Computed values

crystal; symmetry; system; theory; remark; e²qQ/h for ¹⁷O [MHz]; atomic spin population (Voronoi partitioning) [electrons]
quartz (silicon(IV) oxide); P3_221; carbon–germanium complex (C_{O}–Ge_{Si}), charge -1, spin 1/2, about C1 symmetry, nucleus: O with 2 Si at 1.59 to 1.63 Å, 2.76 Å from the atom with the most spin; r2SCAN on HSE06 geometries; -; -4.90; 0.008
monoclinic HfO2; P21/c; Mg on Hf's site, charge -1, spin 1/2, about C1 symmetry, nucleus: O with 2 Hf at 1.98 to 2.00 Å and 1 Mg at 2.13 Å, 2.77 Å from the atom with the most spin; r2SCAN on HSE06 geometries; this charge is never the stable one; 1.34; 0.039
InGaZnO4; P2/m; Al on Zn's site next to interstitial O, Ga and Zn ordered in rows, charge 0, spin 1/2, about C1 symmetry, nucleus: O with 1 Al at 1.79 Å, 1 Ga at 1.82 Å and 1 O at 2.05 Å, part of the defect and with the most spin; r2SCAN on HSE06 geometries; this charge is never the stable one; -7.99; 0.506